Simulation summary

crystal  system  theory  remark  segregation energy at the most stable site, relative to a substitutional site in bulk NiSi (negative = favorable segregation) [eV]
Cu substituting for Ni at the (101) twin boundary in MnP-type NiSi  one solute atom per 1.01 nm²  PBEsol  not checked against measurements  -0.45